1. ZrNiAl-type YPdAl: r²SCAN atomic volume 19.9 Å³/atom
2. Ba3Pt4Sb4 (No. 71): r²SCAN+rVV10 E_f -0.95 eV per atom